K2Se (Fdd2) by PBEsol (remark: without LO-TO splitting) => highest Γ-point phonon frequency 155 cm-1
SrLa₂S₂F₄ (I4/mmm, no. 139) by PBEsol (remark: without LO-TO splitting) => highest Γ-point phonon frequency 377 cm-1
ordered YP₀.₇₅Sb₀.₂₅ (Cmmm, no. 65) by PET-OMat-S (machine-learned potential) (remark: without LO-TO splitting) => highest Γ-point phonon frequency 287 cm-1
NaAgCdGeSe₄ (I4̄, no. 82), +0.5% [100] uniaxial strain by HSE06 (remark: without LO-TO splitting) => highest Γ-point phonon frequency 280 cm-1
Cu₂AuIn (P4/mmm, no. 123) by HSE06 (remark: without LO-TO splitting) => highest Γ-point phonon frequency 179 cm-1
Lu₈Si₅C (I4̄, no. 82), lattice fixed to that of Sc₈Si₅C by r2SCAN (remark: without LO-TO splitting) => highest Γ-point phonon frequency 444 cm-1
YCuMnGe₂ (I4̄m2, no. 119), -0.75% [110] uniaxial strain by r2SCAN (remark: without LO-TO splitting) => highest Γ-point phonon frequency 261 cm-1
B₂Ga₂Al₃P₇ (R3m, no. 160) by PBEsol (remark: without LO-TO splitting) => highest Γ-point phonon frequency 707 cm-1
RbK₂P (Fm3̄m, no. 225) by PBEsol (remark: without LO-TO splitting) => highest Γ-point phonon frequency 133 cm-1
ordered SnCdS₀.₅TeSe₀.₅ (Pm, no. 6), lattice fixed to that of Sn₂Ge₂STe₂Se by rVV10 (remark: without LO-TO splitting) => highest Γ-point phonon frequency 187 cm-1
Cs₂PbBr₄ (C2/m, no. 12) by PET-OMat-S (machine-learned potential) (remark: without LO-TO splitting) => highest Γ-point phonon frequency 118 cm-1
LuAuF6 (R-3) by r2SCAN (remark: doubtful: it relaxed to a cell whose proportions differ from the given one's by over 8%; without LO-TO splitting) => highest Γ-point phonon frequency 540 cm-1
Al3NPAs (Imm2) by PBEsol (remark: without LO-TO splitting) => highest Γ-point phonon frequency 510 cm-1
B2 ZnMn (Pm3̄m, no. 221), lattice fixed to that of TaMn by r2SCAN (remark: without LO-TO splitting) => highest Γ-point phonon frequency 222 cm-1
RaCd₂Sb₂ (P3̄m1, no. 164), pressure: 6 GPa by r2SCAN (remark: without LO-TO splitting) => highest Γ-point phonon frequency 161 cm-1
Pb₂CdSnS₄ (R3̄m, no. 166), lattice fixed to that of Pb₂CdSnSe₄ by PBEsol (remark: without LO-TO splitting) => highest Γ-point phonon frequency 208 cm-1